First-principles data

| Compound | Symmetry | System | Theory | Remark | e²qQ/h (⁹¹Zr) [MHz] | Electric field gradient asymmetry parameter | Spin-up minus spin-down electron count in the atom's Voronoi cell [electrons] | l = 0 projected spin population in the atom's PAW sphere [electrons] | d-orbital spin population in the atom's PAW sphere [electrons] |
|---|---|---|---|---|---|---|---|---|---|
| monoclinic ZrO2 | No. 14 | Hg_Zr, charge -1, spin 1/2, about C1 symmetry, nucleus: Zr with 7 O at 2.06 to 2.29 Å, 2.11 Å from the atom with the most spin | DFT-HSE06 | this charge is never the stable one | -24.3 | 0.62 | -0.005 | -0.001 | -0.004 |